First-principles data

| compound | space group | method | result |
|---|---|---|---|
| monoclinic PdNiCu₃ | C2/c | r²SCAN | cell volume per atom 12.0 Å^3/atom |
| InSeO3F | P-1 | r²SCAN | photon energy at which the absorption coefficient reaches 10 μm⁻¹ 4.839 eV; reflectance at 589 nm 9.237 %; real refractive index (589 nm) 1.873; absorption index k at 589 nm 0.000; real refractive index (193 nm) 2.103; absorption index k at 193 nm 0.803 |